Simulation summary

Formula, System, Theory, Remark, Result
"slab model of the orthorhombic Pca21 HfO2 (001) surface (free-standing, 6 cation layers)", "polar axis along c, uptake of 1 HCl per face per 26 Å² cell, face polarity as cut", r²SCAN on r²SCAN+rVV10 geometries, "not checked against measurements; the film left that phase as it relaxed, and what it became depends on the search; rough, as the bare film leaves this phase", total-energy change on adsorption per HCl added to the pristine slab (negative if stabilizing) -1.979 eV
unsupported 8-cation-layer ZrO2 (100) slab cleaved from the tetragonal P42/nmc phase, "hkl for a 3.6 × 3.6 × 5.2 Å cell, surface substitution of 1 × (2 N for 3 O) per 37 Å² cell per side", HSE06 on r²SCAN+rVV10 geometries, "not checked against measurements; it may have no barrier to the lower form; rough, as the bare film leaves this phase; only metastable", "substitution energy relative to the bare film per 3 O replaced with 2 N, with NH3 as reactant and H2O as product (negative if favourable) 4.575 eV"
"slab model of the orthorhombic Pca21 Hf0.5Zr0.5O2 (101) surface (free-standing, 8 cation layers)", "P ∥ c, alternating Hf/Zr planes, 3 H2O(ads)/37 Å² on each face", one-shot HSE06 on r²SCAN+rVV10 orbitals and geometries, the same calculation in r2SCAN+rVV10 missed its lab check; includes the effect of the field from its faces' net charge; it may have no barrier to the lower form; only metastable, total-energy change on adsorption per H2O added to the pristine slab (negative if stabilizing) -1.276 eV
"free-standing wz-ZnO(0001) (bulk space group P6_3mc, thickness of 6 cation layers)", "2×2 in-plane cell, positive termination decorated with F⁻ and negative termination with H⁺, 2 of each per 36 Å²", LDA on r²SCAN+rVV10 geometries, "not checked against measurements; rough, as the bare film leaves this phase", "HF uptake energy of the bare film, normalised to the number of charge pairs placed on its faces (negative if favourable) -2.477 eV"